Simulation summary

[PBE] Si (space group C2/m): calculated lowest direct band-gap energy E_dir = 0.532 eV; vs experimental value: Si (Fd-3m): smallest direct gap 3.4 eV (298 K, at Γ)
[AM05] Sn3SiO8 (space group Cmmm), under 15 GPa: directionally averaged hole effective mass (harmonic mean) = 1.444 m0
[PBEsol] NbTaCN (space group R3m): lattice constant a = 3.123 angstrom, c = 15.36 angstrom, density = 11.51 g/cm^3, nearest-neighbor distance averaged over all atoms = 2.178 angstrom
[PBE] Zn2SSe (space group R3m): calculated lowest direct band-gap energy E_dir = 1.345 eV
[PBE] Mo2Se3Te, atomically thin sheet: nearest-neighbor distance averaged over all atoms = 2.574 angstrom, vertical distance between the top and bottom atoms = 3.553 angstrom, lattice constant a = 3.378 angstrom, unit-cell edge length b = 5.839 angstrom, avg. NN distance at the Mo site (6 neighbors) = 2.592 angstrom
[WC] PtNiCu3 (space group R3m), +3% biaxial strain in the (0001) plane: mean density of states in a window of roughly ±0.2 eV centred on E_F = 0.827 states/eV per atom, spin polarisation in the vicinity of the Fermi level = -43.95 %, maximum atom-resolved spin moment = 0.412 μ_B
[PBEsol] Pa (space group I4/mmm): compression modulus = 109 GPa; vs experimental value: bulk modulus 118 GPa (Pa-I, body-centered tetragonal, 298 K, isothermal, Birch-Murnaghan fit, high-pressure X-ray diffraction)
[AM05] NbTe2 (space group Pa-3): mean density of states in a window of roughly ±0.4 eV centred on E_F = 1.310 states/eV per atom
[PBE] SnGe2S3 (space group I4/mmm): average volume per atom = 22 Å³/atom
[LDA] Pb6SeS5 (space group C2/m), (010)-plane biaxial strain: -1.5%: E_strain = 3.790 meV atom⁻¹, avg. in-plane stress (+ = tension) = -1.762 GPa
[PBEsol] Ga3Ni3P4Cl4 (space group Imm2) (remark: doubtful: it includes the strain energy of another functional's geometry): ΔH_f = -0.4 eV per atom
[PBE] Al3PAs2 (space group Imm2), +2% axial strain in the [100] direction: calculated lowest direct band-gap energy E_dir = 1.675 eV